r²SCAN ΔSCF on HSE06 geometries predicts that an O atom (bonded to 2 Si at 1.66 to 1.67 Å with an angle of 141°; 0.1 Å into the amorphous HfO2 from the interface) in a stack of HfO2/Si(001) interface (remark: atoms' shifts narrowly missed their lab check; one small model of the interface) has an EB − ⟨EB⟩ for O 1s (average taken inside the amorphous HfO2) of 1.05 eV. rev-vdW-DF2//r²SCAN+rVV10 gives the reaction Y* + 3 F* + Si(CH3)3(OCH3)(g) → Y vacancy + YF2(OCH3)(g) + SiF(CH3)3(g) at a top Y atom (originally bonded to 8 F) on YF3(010) (1.66 nm² cell) (remark: r2SCAN+rVV10 missed its lab check on which materials etch) an overall reaction energy per removed atom of 5.63 eV. PBEsol ΔSCF on r²SCAN+rVV10 geometries predicts that an O atom (in C2H7HfO3Zn; bonded to Zn and Hf; accepting an H bond from O) of the adsorbed product of the step Hf-O-H* + ZnEt2 → Hf-O-ZnEt* + C2H6 (earlier: HfCl4 binds at O-H and loses Cl as HCl, then H2O replaces the grafted group's Cl with OH, releasing HCl (three times)) on OH-terminated α-cristobalite SiO2(101) bearing 4.9 single Si–OH groups per square nanometer (adsorbed at a surface density of 0.61 × 10¹⁴ per cm²) (remark: its lab check passed, but had no case like this; the product may have lower forms) has a binding energy Eb of the oxygen 1s level with respect to the vacuum level of the surface without adsorbates (calibrated to one measured line) of 536.12 eV and a XPS chemical shift of O 1s from the substrate component of -1.82 eV. r²SCAN with HSE06 band edges predicts that the point defect Pd(Hf) in m-HfO2 (remark: less sure for a partly filled d or f shell; a charge may not be stable; the host's gap may be too narrow) has a (-/0) thermodynamic transition level above the valence band edge of 2.41 eV, a (-/0) thermodynamic transition level below the conduction band edge of 3.27 eV, a (2-/-) thermodynamic transition level above the valence band edge of 2.57 eV and a (2-/-) thermodynamic transition level below the conduction band edge of 3.12 eV. LAK on r²SCAN geometries predicts that an O atom (bonded to 3 In and 1 Zn; 3.26 Å from the defect) at interstitial H (charge -1; as a hydroxyl; nearest metals In at 2.7 Å, In at 2.8 Å, In at 2.8 Å, In at 2.8 Å and In at 2.9 Å) in amorphous In-Zn-O with In:Zn = 5:1 (remark: such values missed their lab check; a learned potential made the glass; metals trap two of the electrons, and in HSE06 such forms are almost never as stable as charge +1; includes a lasting rearrangement of the glass) has a C_Q(¹⁷O) of 2.82 MHz. r²SCAN-D4//ωB97X-D3(BJ) gives the gas-phase reaction MoH2Cp2 + SiH3OH → MoH(OSiH3)Cp2 + H2 (second reactant: a molecular model of a lone silanol, in its smallest model; surface modeled: silica) (remark: not checked against measurements) a 298 K reaction enthalpy of -5.1 kJ/mol. optB88-vdW on rev-vdW-DF2 geometries gives an ordered monolayer of the phosphonic acid C12H27O3P (R-PO(OH)2 → RPO3H* + ½ H2, R = dodecyl) on bare Mo(110) (4.77 molecules per nm², 1 per cell) (remark: not checked against measurements; noisy by about 0.05 eV) a work function of the bare surface of 4.85 eV. r2SCAN gives the point defect Sn(i) in 3C-SiC (F-43m) (most stable configuration on the diffusion path) (remark: a rival form or path lies close; not checked against measurements) an Ω_rel for q = +4 with EF at the valence-band maximum of 20.0 Å^3 and a relaxation volume for q = +4, EF at the CBM of 18.2 Å^3.